DFT results

Q: What does PBEsol give for a neutral Tl monovacancy (V$_{\mathrm{Tl}}$) in TlCu$_2$Te$_2$ (I4/mmm) (relative to the pure elements, supercell of 25 atoms)?
A: The energy of formation is 0.50 eV.

Task: estimate the rSCAN result for a neutral Ti monovacancy (V$_{\mathrm{Ti}}$) in Al$_{12}$NbTaTi$_2$ (Pmmm) (relative to the pure elements, supercell of 32 atoms) (remark: doubtful: it includes the strain energy of another functional's geometry).
Answer: energy of formation 2.91 eV